First-principles data

Crystal  Space group  System  Functional  Remark  Result  lab value
TaW2Mo  Cmm2  (010) surface, 6.8 Å film  DFT-LDA  -  DOS within ~0.2 eV of E_F 0.952 states/eV per atom  -
3C-SiC  F-43m  -  DFT (PBEsol)  -  crystal density 3.227 g/cm^3; average nearest-neighbor distance ⟨d_NN⟩ 1.885 Å; mean nearest-neighbour (NN) distance of carbon for a coordination number of 4 1.885 Å; mean nearest-neighbour (NN) distance of silicon for a coordination number of 4 1.885 Å  density = 3.2 g/cm³ (cubic, 298 K)
Li₂AgCl₃(010) slab  Immm, No. 71  thickness t = 5.2 Å  DFT (PBEsol)  -  ionization potential 6.00 eV  -
HgP₄  P2₁/c, No. 14  neutral V_P center (next to 2 P), 40-atom host supercell, P-rich regime  PET-OMat-S+D3(BJ) (machine-learned potential)  doubtful: it relaxed to a cell whose proportions differ from the given one's by over 8%  defect formation energy 0.70 eV  -
rucklidgeite (PbBi₂Te₄)  -  -  rVV10  -  average volume per atom 36.0 A^3/atom  -
TaMoSe₂Te₂  P3m1, No. 156  Bi_Te center (next to 3 Mo), 25% Bi-doped, under +1.2% (0001) epitaxial strain  DFT (r2SCAN)  doubtful  DOS within ~0.4 eV of E_F 0.572 states/eV per atom  -
CrAu3  Pm-3m  (111) surface, 7.0 Å film  DFT (PBEsol)  -  work function Φ 4.94 eV  -
ordered SnS₁.₂₅Te₀.₇₅  Cm, No. 8  neutral V_S center (site 2 of 4), 24-atom simulation cell  DFT (PBEsol)  -  average outward displacement of the defect's nearest neighbors 0.065 Å; maximum host-atom displacement 0.525 Å  -